Computed values

Compound	Space group	Method	Remark	Directionally averaged hole effective mass (harmonic mean) [m_e]
HgZn2Te3	C2, monoclinic	LDA	doubtful: the gap is so narrow that the bands may be inverted	0.296
ScZnRhO4	Imma, orthorhombic	r2SCAN+D3(BJ)	-	1.870
MgCu2SiTe3Se	Cm, monoclinic	r²SCAN	-	0.329
Mg5OSe4	I-4m2, tetragonal	LDA	-	1.419